DFT results

Crystal, Symmetry, Case, Theory, Remark, net magnetization [Bohr magnetons per atom]
hexagonal EuPdP(11-20) surface, #194, 4.1 Å film, HSE06, -, 2.26
Sr3Cr2O8, C2, "(100) surface, 4.3 Å film", LDA, -, 0.15
Tl2MnGeCl6, R-3, -, HSE06, not the ground state, 0.50
Hf2CoNi6, -, "(001)-oriented film, about 12 Å thick (on the ordered crystal's own axes)", TM, -, 0.18
orthorhombic V2Cr2Al5, #71, -, r2SCAN, doubtful, 0.22
tetragonal GdPtSi, #109, -, PBEsol+SOC, -, 2.35
ScCrAs2, R-3m, -, r2SCAN, -, 0.73
Fe5Co6Al, Immm, "(001) surface, 6.0 Å film", HSE06, -, 2.09